Simulation summary

Compound; Case; Theory; Remark; Result
missing O atom near the interface of amorphous HfO2 with amorphous In3GaZn2O8; 3.9 Å into the amorphous In3GaZn2O8 from interface 2, at a site bonded to 4 In; HSE; "one site in one model; this method missed its lab check"; isotropic HFCC (115In) of the atom with the largest spin population, charge state +1 1489.5 MHz
O-deficient site (V_O) with 2 H added, close to the a-Al2O3/a-In3GaZn2O8 interface; 2.6 Å into the amorphous In3GaZn2O8 from interface 1; HSE; "one site in one model; the passivant doesn't stay bonded at the defect; this method missed its lab check"; isotropic HFCC (115In) of the atom with the largest spin population, charge state +3 6928.7 MHz
O vacancy with added H near the amorphous Al2O3/amorphous InGaZn4O7 interface; 6.4 Å into the amorphous InGaZn4O7 from interface 1; HSE; "one site in one model; the passivant doesn't stay bonded at the defect; this method missed its lab check"; isotropic HFCC (115In) of the atom with the largest spin population, charge state +2 3435.3 MHz
interstitial-type H defect near the boundary of non-crystalline SiO2 on non-crystalline InGaZnO4; 0.3 Å into the amorphous SiO2 from interface 2, bonded to 1 O at charge +1, bonded to 1 In + 1 Zn at charge -1; HSE; "one site in one model; the H stays a proton, with its electrons on the stack's own atoms; a charge may be bound only by the small cell; this method missed its lab check"; isotropic HFCC (115In) of the atom with the largest spin population, charge state 0 6863.7 MHz
an O vacancy near the interface of amorphous Al2O3 on bixbyite In2O3(001); 4.7 Å into the bixbyite In2O3 from interface 1, at a site bonded to 4 In; HSE; "one site in one model; this method missed its lab check"; isotropic HFCC (115In) of the atom with the largest spin population, charge state +1 781.1 MHz
O vacancy with added H near the amorphous Al2O3/amorphous InGaZnO4 interface; 0.4 Å into the amorphous Al2O3 from interface 2; HSE; "one site in one model; the passivant doesn't stay bonded at the defect; this method missed its lab check"; isotropic HFCC (115In) of the atom with the largest spin population, charge state +2 7685.3 MHz
O vacancy with added H near the amorphous HfO2/amorphous InGaZnO4 interface; 1.0 Å into the amorphous InGaZnO4 from interface 1; HSE; "one site in one model; the passivant doesn't stay bonded at the defect; this method missed its lab check"; isotropic HFCC (115In) of the atom with the largest spin population, charge state +2 4847.9 MHz
an In dangling bond (backed by two P and one O) near the interface of Al2O3 on In-terminated InP(001); 0.4 Å into the InP from interface 1, the upper cation-terminated (001) face of InP against Al2O3; HSE; "one site in one model; this method missed its lab check"; isotropic HFCC (115In) of the atom with the largest spin population, charge state 0 5684.7 MHz